Computed values

Q: What does PET-OMAD-S (machine-learned potential) give for In3GaBNP4 (Cm)?
A: The average volume per atom is 19 Å³ per atom.

Task: estimate the DFT-PBEsol result for Zr3RhNi2 (P4/mmm).
Answer: density of electronic states g(E) within roughly 0.2 eV on either side of the Fermi level 1.094 states/eV per atom

Q: What does DFT-PBEsol give for Y3CuNi2 (P4/mmm)?
A: The density of electronic states g(E) within roughly 0.2 eV on either side of the Fermi level is 0.698 states/eV per atom, the arithmetic mean of the Voigt and Reuss shear moduli is 37.62 GPa, the Hill-averaged Young's modulus is 98.80 GPa, the elastic stiffness c11 is 141.7 GPa, the elastic stiffness c12 is 65.44 GPa and the elastic stiffness c13 is 57.81 GPa.

Q: What does SevenNet-0+D3(BJ) (machine-learned potential) give for Br3F (Cmc2_1) (at 2 GPa)?
A: The average volume per atom is 24 Å³ per atom.